When PrAuBi2 [P4/nmm, tetragonal] is calculated with r²SCAN+rVV10, the mean Bader charge (Pr) is 1.51 e, the mean Bader charge (Au) is -0.72 e and the mean Bader charge (Bi) is -0.39 e.
We ran r2SCAN meta-GGA on VWMo [Cm] and found that its mean Bader charge (V) is 0.74 e, its mean Bader charge (W) is -0.50 e and its mean Bader charge (Mo) is -0.25 e.
When YCoNi [Imma, orthorhombic] is calculated with r2SCAN meta-GGA, the mean Bader charge (Y) is 1.47 e, the mean Bader charge (Co) is -0.64 e and the mean Bader charge (Ni) is -0.82 e.
When KAgSe [P4/nmm, tetragonal] is calculated with r²SCAN+rVV10, the mean Bader charge (K) is 0.77 e, the mean Bader charge (Ag) is 0.24 e and the mean Bader charge (Se) is -1.01 e.
We ran r2SCAN meta-GGA on LaTaCo [P4/nmm, tetragonal] and found that its mean Bader charge (La) is 0.99 e, its mean Bader charge (Ta) is 0.70 e and its mean Bader charge (Co) is -1.70 e.
We ran r2SCAN meta-GGA on Sc12Ni5Al [Immm, orthorhombic] and found that its mean Bader charge (Sc) is 1.13 e, its mean Bader charge (Ni) is -2.18 e and its mean Bader charge (Al) is -2.62 e.
We ran r²SCAN+U on KAmW4O12 [P4/mmm, tetragonal] and found that its mean Bader charge (K) is 0.84 e, its mean Bader charge (Am) is 1.84 e, its mean Bader charge (W) is 2.95 e and its mean Bader charge (O) is -1.21 e.
We ran r2SCAN meta-GGA on Rb3Li2PdF9 [P-3m1, trigonal] and found that its mean Bader charge (Rb) is 0.91 e, its mean Bader charge (Li) is 0.91 e, its mean Bader charge (Pd) is 1.86 e and its mean Bader charge (F) is -0.71 e.
When Y3VPd12 [P4/mmm, tetragonal] is calculated with r2SCAN meta-GGA, the mean Bader charge (Y) is 1.73 e, the mean Bader charge (V) is 1.28 e and the mean Bader charge (Pd) is -0.54 e.
We ran r2SCAN meta-GGA on Ba2NbN3 [C2/c, monoclinic] and found that its mean Bader charge (Ba) is 1.42 e, its mean Bader charge (Nb) is 2.19 e and its mean Bader charge (N) is -1.67 e.
We ran r2SCAN meta-GGA on fluorite-type ScH2 [Fm-3m, cubic] and found that its mean Bader charge (Sc) is 1.65 e and its mean Bader charge (H) is -0.82 e.
We ran r²SCAN+rVV10 on BiSn3S6 [P2_1/m, monoclinic] and found that its mean Bader charge (Bi) is 1.34 e, its mean Bader charge (Sn) is 1.36 e and its mean Bader charge (S) is -0.90 e.